Q: What does r2SCAN with semicore states give for an In atom (bonded to 5 O at 2.05 to 2.34 Å) in a-In-Ga-O (cation ratio In:Ga = 2:1) (non-defective cell, melt-quench realization 4) (remark: such values missed their lab check, which had only other elements; a learned potential made the glass)?
A: The nuclear quadrupole interaction constant C_Q(¹¹⁵In) is -363 MHz.

Q: What does HSE06 on r2SCAN geometries give for an In atom (bonded to 5 O; 3.55 Å from the defect) at interstitial H (charge -1; as H on metal; nearest metals In at 1.8 Å, In at 1.8 Å, In at 3.2 Å, In at 3.5 Å and In at 3.6 Å) in amorphous In-Zn oxide (In:Zn = 2:1) (remark: such values missed their lab check, which had only other elements; a learned potential made the glass; usually not the lowest form at this charge; includes a lasting rearrangement of the glass)?
A: The nuclear quadrupole interaction constant C_Q(¹¹⁵In) is 113 MHz.

Task: estimate the LAK on r2SCAN geometries result for an In atom (bonded to 6 O; 3.17 Å from the defect) at interstitial H (charge +1; as a hydroxyl; nearest metals In at 2.4 Å, In at 2.6 Å, Zn at 2.8 Å, In at 2.8 Å and In at 2.8 Å) in a-In-Zn-O (cation ratio In:Zn = 5:1) (remark: such values missed their lab check, which had only other elements; a learned potential made the glass).
Answer: nuclear quadrupole interaction constant C_Q(¹¹⁵In) 279 MHz

Q: What does r2SCAN with semicore states give for an In atom (bonded to 6 O at 2.10 to 2.32 Å) in amorphous mixed oxide of indium, gallium and zinc in the atomic proportions 3:2:1 (non-defective cell, melt-quench realization 8) (remark: such values missed their lab check, which had only other elements; a learned potential made the glass)?
A: The nuclear quadrupole interaction constant C_Q(¹¹⁵In) is -171 MHz.

Q: What does r2SCAN give for an In atom (bonded to 5 O; to 6 O without the defect; 2.25 Å from the defect) at an O vacancy (charge 0; the missing O was bonded to 4 In; nearest metals In at 1.7 Å, In at 2.2 Å, In at 2.3 Å, In at 2.6 Å and In at 3.8 Å) in am-In2O3 (remark: such values missed their lab check, which had only other elements; a learned potential made the glass; it may ionize in a larger cell; includes a lasting rearrangement of the glass)?
A: The nuclear quadrupole interaction constant C_Q(¹¹⁵In) is -255 MHz and the EFG asymmetry parameter η is 0.46.